Task: estimate the DFT (PBEsol) result for Pb₂CdS₃ in Immm (-0.8% biaxial strain in the (001) plane) (remark: doubtful).
Answer: direction-averaged optical dielectric constant 14.60 and long-wavelength refractive index n∞ averaged over polarisation directions 3.821

Q: What does MACE-MPA-0 (machine-learned potential) give for InCu₅ in P6̄2m?
A: The formation energy from the elements is 0.0 eV/atom.

Task: estimate the DFT (PBEsol) result for GaAlIn₂Se₆ in P1 (at 4 GPa).
Answer: cell volume per atom 24 Å^3/atom

Q: What does DFT (PBEsol) give for Ti₃CuRh₂ in Cmmm (remark: without LO-TO splitting)?
A: The highest-frequency Γ mode without LO–TO splitting is 263 cm⁻¹.

Q: What does DFT (PBEsol) give for Ru₂Mo₃Cr in R3̄m (+2.4% biaxial strain in the (11-20) plane)?
A: The N(E) within ~0.2 eV of EF is 0.741 states/eV per atom, the ΔE vs. the undeformed cell is 23.02 meV/atom and the average in-plane stress (tensile positive) is 10.35 GPa.

Q: What does MACE-MPA-0 (machine-learned potential) give for SrGeSb2O8 in C2/m?
A: The formation energy from the elements is -1.8 eV/atom.

Q: What does B3LYP+SOC give for Au8SF6 in R-3?
A: The calculated band gap is 1.5 eV.

Q: What does PET-OMat-S (machine-learned potential) give for ZnLa₃Mg₂ in Cmmm?
A: The cell volume per atom is 30 Å^3/atom.

Task: estimate the r2SCAN meta-GGA result for AlTi₄C₂Se in P6̄m2 (on the lattice of Ti4GaC2Se).
Answer: avg. NN distance rNN 2.283 angstrom and mean bond length between the Al site and its 12 nearest neighbours 3.015 angstrom

Q: What does LC-ωPBE give for Ga3Al4As7 in I-4m2?
A: The calculated Eg (direct) is 6.249 eV.

Q: What does r2SCAN+D3(BJ) give for PtBr₂ClI in C2/m?
A: The incompressibility is 26 GPa.

Task: estimate the DFT (PBEsol) result for Cu₂AgPt in P4mm (on the lattice of NiAgCu2).
Answer: basal-plane ρλ 7.664 10⁻¹⁶ Ω m² and c-axis resistivity scaling figure of merit (ρ0λ) 10.50 10⁻¹⁶ Ω m²

Q: What does DFT (PBEsol) give for Ga₃PtSc₃Si₂ in P6̄2m?
A: The formation energy from the elements is -0.8 eV/atom.

Q: What does vdW-DF2 give for MgLu2Zn in P4/mmm?
A: The second-order elastic constant C13 is 42.75 GPa, the second-order elastic constant C33 is 53.99 GPa, the second-order elastic constant C44 is 41.72 GPa, the ν_VRH is 0.293, the longitudinal sound speed in the polycrystalline material is 3.268 km s⁻¹ and the polycrystalline transverse sound velocity is 1.768 km s⁻¹.

Q: What does r2SCAN meta-GGA give for SnCdNa₂S₄ in I4̄ (remark: without LO-TO splitting)?
A: The highest-frequency Γ mode without LO–TO splitting is 349 cm⁻¹.

Q: What does DFT-LDA give for Hg₃SnSe₂Te₂ in Fmm2?
A: The N(E) within ~0.2 eV of EF is 0.397 states/eV per atom, the VRH shear modulus G is 19.23 GPa, the Hill Young's modulus EH is 51.97 GPa, the ν_VRH is 0.351, the longitudinal sound speed in the polycrystalline material is 3.009 km s⁻¹ and the polycrystalline transverse sound velocity is 1.441 km s⁻¹.

Task: estimate the DFT (PBEsol) result for Cu₂AgFrTe₂ in C2/m.
Answer: electron effective mass 0.32 m_0

Task: estimate the DFT-LDA result for Zn₂Ca₂OSe₂F₂ in I4/mmm.
Answer: direction-averaged optical dielectric constant 5.623, long-wavelength refractive index n∞ averaged over polarisation directions 2.371 and refractive index difference ne − no -0.258

Q: What does r2SCAN meta-GGA give for Y2BiO2 in I4/mmm (+1.5% uniaxial strain along [100])?
A: The lowest zone-center optical phonon frequency (negative if imaginary) is 56.92 cm⁻¹.

Q: What does r2SCAN+D3(BJ) give for LaCl in C2/m?
A: The cell volume per atom is 32 Å^3/atom.

Q: What does r2SCAN meta-GGA give for Mg2CdZnTe4 in Cm (+0.75% uniaxial strain along [010])?
A: The cell volume per atom is 33 Å^3/atom.

Task: estimate the r2SCAN+D3(BJ) result for ReTiS₃Se in P3m1.
Answer: density ρ 6.010 g/cm^3, avg. NN distance rNN 2.427 angstrom, lattice parameter a 3.311 angstrom, unit-cell parameter c 11.91 angstrom and mean bond length between the Ti site and its 6 nearest neighbours 2.427 angstrom

Q: What does r2SCAN+D3(BJ) give for Nb₄Se₅STe₂ in P1 (remark: without LO-TO splitting)?
A: The highest-frequency Γ mode without LO–TO splitting is 345 cm⁻¹.

Q: What does PBEsol+D3(BJ) give for Al in Pm3̄n?
A: The N(E) within ~0.2 eV of EF is 0.393 states/eV per atom.

Q: What does PET-OMat-S (machine-learned potential) give for ZrTaPd10 in C2/m?
A: The cell volume per atom is 16 Å^3/atom.

Task: estimate the DFT (PBEsol) result for Be₄CdS₂Se₃ in Imm2 (+3% uniaxial strain along [010]).
Answer: static k value 9

Task: estimate the revTPSS result for AlIn₃P₃Sb in R3m.
Answer: calculated band gap 0.0 eV

Q: What does vdW-DF-cx give for Zn₃CdS₃Se in R3m (+3% shear strain between [0001] and [11-20])?
A: The ΔE vs. the undeformed cell is 1.158 meV/atom and the shear component of the stress tensor is 0.581 GPa.

Task: estimate the r2SCAN+D4 result for Sr2OI2 in Ibam.
Answer: static k value 10

Q: What does B1WC give for Cd₂Cs₂SPo₂ in C2/m (+2% uniaxial strain along [001])?
A: The calculated band gap is 1.8 eV.

Task: estimate the vdW-DF-cx result for AlSr₂AsO₆ in Fm3̄m.
Answer: cell volume per atom 11 Å^3/atom

Task: estimate the HISS result for Sn₂MgO₅ in Cmcm.
Answer: calculated Eg (direct) 4.757 eV